First-principles data

At the r2SCAN level, orthorhombic MnTi2CrZr2 (space group Cmcm) (remark: doubtful: it includes the strain energy of another functional's geometry) shows a ΔE_mix vs. P63/mmc Zr2CrMn3 and P63/mmc Zr2CrTi3 of 4.872 meV atom⁻¹.

According to PBEsol, monoclinic Cu8Au7V (space group C2/m) (long dopant–dopant distance) (remark: doubtful) has an energy change ΔE on forming the pair from isolated defects of -0.188 eV.